Simulation summary

Formula  Symmetry  measured  Functional  Result
TaWRu4  Cmmm  -  r²SCAN  E_f 0.08 eV/atom
gallium mononitride  -  a = 3.189, c = 5.186 Å (hexagonal), density 6.1 g/cm³ (hexagonal, 293 K)  r²SCAN  unit-cell parameter a 3.189 Å; unit cell dimension c 5.194 Å; mass per unit volume 6.080 g/cm^3; mean nearest-neighbour distance 1.949 Å; minimum first-shell coordination distance d_min of Ga 1.949 Å; maximum first-shell Ga–neighbour separation r_max 1.956 Å